Computed values

PBEsol predicts that the point defect Ca_In in Ti2InN [P63/mmc] (site fraction 1/8) has a density of states within about 0.4 eV of the Fermi energy of 0.586 states/eV per atom.

r²SCAN predicts that Nb3Pd2 [I4/mmm] has a density of states within about 0.4 eV of the Fermi energy of 0.714 states/eV per atom.

OFR2 gives Pd3NiSb8 [R-3] a density of states within about 0.4 eV of the Fermi energy of 0.380 states/eV per atom.

HSE06 predicts that the point defect Ru_Fe in EuFe2Si2 [I4/mmm] (site fraction 1/10) has a density of states within about 0.4 eV of the Fermi energy of 0.392 states/eV per atom, a degree of spin polarisation around E_F of 38.28 %, a net magnetic moment of the simulation cell (spin only) of 56.78 μB and a largest on-site spin moment of 6.862 μB.

rVV10 gives NbS2 [Cm] a density of states within about 0.4 eV of the Fermi energy of 0.735 states/eV per atom, a G_VRH of 25.10 GPa, a VRH Young's modulus of 64.80 GPa and a Poisson's ratio from the Hill-averaged bulk and shear moduli of 0.291.

r2SCAN+SOC gives the neutral point defect C_i in Ca2AgAl7 [P4mm] (40-atom simulation cell) a density of states within about 0.4 eV of the Fermi energy of 0.290 states/eV per atom.

PBEsol predicts that a neutral Ti vacancy in Ti3Ga [Pm-3n] (32-atom cell) has a density of states within about 0.4 eV of the Fermi energy of 1.268 states/eV per atom.

r2SCAN+rVV10 predicts that Co4PtNi4 [I4/mmm] has a density of states within about 0.4 eV of the Fermi energy of 0.866 states/eV per atom, a degree of spin polarisation around E_F of -67.25 % and a largest on-site spin moment of 2.025 μB.

r2SCAN+D3(BJ)-ATM gives La2Ag4InGa3 [P-4m2] a density of states within about 0.4 eV of the Fermi energy of 0.541 states/eV per atom.

HISS gives Ge7Si5C2 [R3m] a density of states within about 0.4 eV of the Fermi energy of 0.030 states/eV per atom.

PBEsol predicts that the point defect Si_Al in Hf3AlN [Cmcm] (site fraction 1/6) has a density of states within about 0.4 eV of the Fermi energy of 0.489 states/eV per atom.

PBEsol gives Mn2FeNi [Cm] a density of states within about 0.4 eV of the Fermi energy of 1.421 states/eV per atom.

WC predicts that the neutral point defect Vac_Ge in Ti4GeSi [P4/mcc] (24-atom simulation cell) has a density of states within about 0.4 eV of the Fermi energy of 0.823 states/eV per atom.

HSE03 gives the point defect Zn_Cu in Ta2CuAl5 [P4/mmm] (site fraction 1/4) a density of states within about 0.4 eV of the Fermi energy of 0.362 states/eV per atom.

HSE06 gives Pd2AuSi4 [R-3m] a density of states within about 0.4 eV of the Fermi energy of 0.255 states/eV per atom.

r2SCAN+rVV10 predicts that Fe substituting for Ru in RuCuO4 [Pnc2] (1 in 4) (remark: doubtful: the cells may be in different spin or electronic states, so their differences needn't come from the stated change) has a density of states within about 0.4 eV of the Fermi energy of 0.381 states/eV per atom, a degree of spin polarisation around E_F of 1.87 % and a net magnetic moment of the simulation cell (spin only) of 0.858 μB.

r²SCAN gives Ti2V3W [R-3m] a density of states within about 0.4 eV of the Fermi energy of 1.673 states/eV per atom.

HSE06 gives the point defect Li_Ir in B2 IrAl [Pm-3m] (site fraction 1/16) a density of states within about 0.4 eV of the Fermi energy of 0.121 states/eV per atom.

r²SCAN predicts that the point defect Pt_Ir in Mo2Ir3Rh3 [P-6m2] (site fraction 1/9) has a density of states within about 0.4 eV of the Fermi energy of 0.745 states/eV per atom.

HSE12 gives the point defect Fe_Mn in MnCo2 [Fd-3m] (site fraction 1/8) (remark: doubtful: the cell isn't fully relaxed) a density of states within about 0.4 eV of the Fermi energy of 0.291 states/eV per atom, a degree of spin polarisation around E_F of -33.67 %, a net magnetic moment of the simulation cell (spin only) of 61.19 μB and a largest on-site spin moment of 4.193 μB.

OFR2 predicts that the point defect Tl_In in FePd6In [P4/mmm] (site fraction 1/4) has a density of states within about 0.4 eV of the Fermi energy of 0.759 states/eV per atom, a degree of spin polarisation around E_F of -14.87 %, a net magnetic moment of the simulation cell (spin only) of 17.39 μB and a largest on-site spin moment of 3.313 μB.

r²SCAN gives the point defect Hf_Ta in TaCo2 [Fd-3m] (site fraction 1/8) a density of states within about 0.4 eV of the Fermi energy of 0.990 states/eV per atom, a degree of spin polarisation around E_F of 2.93 % and a largest on-site spin moment of 1.490 μB.

r²SCAN predicts that the neutral point defect Ir_Al in Zr2Ir2NiCuAl2 [P-4m2] (32-atom simulation cell) has a density of states within about 0.4 eV of the Fermi energy of 0.549 states/eV per atom.

v2-sregTM gives the neutral point defect Va_Hf in HfTaV2Ge2 [P4mm] (24-atom simulation cell) a density of states within about 0.4 eV of the Fermi energy of 0.532 states/eV per atom.

WC predicts that the point defect Ta_Nb in Cs2NaNbOF5 [I4mm] (site fraction 1/4) has a density of states within about 0.4 eV of the Fermi energy of 0.295 states/eV per atom.

r2SCAN+SOC predicts that the point defect Ge_Sn in Sc5Sn3 [P63/mcm] (site fraction 1/12) has a density of states within about 0.4 eV of the Fermi energy of 0.661 states/eV per atom.

PBEsol gives the point defect Hg_Ga in Ti4GaC2S [P-6m2] (site fraction 1/4) a density of states within about 0.4 eV of the Fermi energy of 0.367 states/eV per atom.

r2SCAN+SOC predicts that BaPt3Cu2 [P6/mmm] has a density of states within about 0.4 eV of the Fermi energy of 0.495 states/eV per atom.

HSE06 gives the point defect Ga_Al (site 4 of 4) in TiAg2Al9 [P4/mmm] (dopant: Ga, 11.1%) a density of states within about 0.4 eV of the Fermi energy of 0.343 states/eV per atom.

PBEsol gives the neutral point defect Vac_Ni (site 1 of 2) in CoNi2CuAl4 [P4mm] (32-atom simulation cell) a density of states within about 0.4 eV of the Fermi energy of 0.382 states/eV per atom, a degree of spin polarisation around E_F of 4.40 %, a net magnetic moment of the simulation cell (spin only) of 1.469 μB and a largest on-site spin moment of 0.444 μB.

r²SCAN predicts that Cu substituting for Au in PdAu [C2/m] (1 in 18) has a density of states within about 0.4 eV of the Fermi energy of 0.834 states/eV per atom.

mBEEF gives the point defect Bi_Sn in HfPd9Sn2 [P4/mmm] (site fraction 1/4) a density of states within about 0.4 eV of the Fermi energy of 0.263 states/eV per atom.